1. the reaction CH3C(CH)CHC(CH2)CH3* + O* → CH3C(C)CHC(CH2)CH3* + OH* on Ru(0001): RPBE//rev-vdW-DF2 transition-state energy relative to the separately adsorbed reactants 1.39 eV
2. the reaction Al(CH3)2* + MoCl4* → Al(CH3)2Cl* + MoCl3* on Mo(110): optB88-vdW//rev-vdW-DF2 (remark: the same calculation in rev-vdW-DF2 missed its lab check; close to its periodic image, so may depend on the cell's size; only an estimate, as no saddle converged; the top lies below the separated reactants or products) transition-state energy relative to the separately adsorbed reactants 0.22 eV
3. *CCHCHCCHCHCH₂CO + *O → *CCHCHCCHCHCHCO + *OH on Rh(211): RPBE//rev-vdW-DF2 transition-state energy relative to the separately adsorbed reactants 1.49 eV
4. Langmuir–Hinshelwood reaction of Cu(acac)2 with atomic oxygen to give Cu(CH₃C(O)CHC(CH₂)O)(acac)* and OH* on the Cu(111) facet, acac: acetylacetonate: r2SCAN+rVV10//rev-vdW-DF2 (remark: the same calculation in rev-vdW-DF2 missed its lab check; the barrier may be too low, as DFT didn't follow the whole path; a lower minimum lies just before the saddle) transition-state energy relative to the separately adsorbed reactants 0.38 eV